{"formula": "PuTaO₆", "sg": "C2/m", "xc": "r2SCAN meta-GGA", "net magnetic moment μ [μB per atom]": 0.00}
{"formula": "Ba9In4N", "sg": "I4/m", "xc": "r2SCAN meta-GGA", "net magnetic moment μ [μB per atom]": 0.00}
{"formula": "NbCr₄Al", "sg": "F4̄3m", "xc": "r2SCAN meta-GGA", "net magnetic moment μ [μB per atom]": 0.00}
{"formula": "LaNiO₂(O₂)", "sg": "P1̄", "xc": "r2SCAN+U", "net magnetic moment μ [μB per atom]": 0.00}
{"formula": "LaYSc₂", "sg": "Amm2", "xc": "r2SCAN meta-GGA", "net magnetic moment μ [μB per atom]": 0.00}
{"formula": "HfNiRuAl", "sg": "F4̄3m", "xc": "r2SCAN meta-GGA", "net magnetic moment μ [μB per atom]": 0.13}
{"formula": "VRu₄Si₃", "sg": "P4/mmm", "xc": "r2SCAN meta-GGA", "net magnetic moment μ [μB per atom]": 0.00}
{"formula": "La5Mg4Ga4", "sg": "I4/m", "xc": "r2SCAN meta-GGA", "net magnetic moment μ [μB per atom]": 0.17}
{"formula": "Ni₂RhCu₅", "sg": "Pbam", "xc": "r2SCAN meta-GGA", "net magnetic moment μ [μB per atom]": 0.00}
{"formula": "CuMg2F6", "sg": "P42/mnm", "xc": "r2SCAN meta-GGA", "net magnetic moment μ [μB per atom]": 0.00}
{"formula": "Hf₃NbZn₄", "sg": "P4/mmm", "xc": "r2SCAN meta-GGA", "net magnetic moment μ [μB per atom]": 0.00}
{"formula": "Fe2Ga", "sg": "Pnma", "xc": "r2SCAN meta-GGA", "net magnetic moment μ [μB per atom]": 1.67}
{"formula": "Y₂Co₂Ni₁₅", "sg": "R3̄m", "xc": "r2SCAN meta-GGA", "net magnetic moment μ [μB per atom]": 0.59}
{"formula": "NiTeO₄", "sg": "Imma", "xc": "r2SCAN+U", "net magnetic moment μ [μB per atom]": 0.00}
{"formula": "Nb₂Ru₃Ga", "sg": "P4/mmm", "xc": "r2SCAN meta-GGA", "net magnetic moment μ [μB per atom]": 0.03}
{"formula": "K4Zn3PdF12", "sg": "Im-3m", "xc": "r2SCAN meta-GGA", "net magnetic moment μ [μB per atom]": 0.00}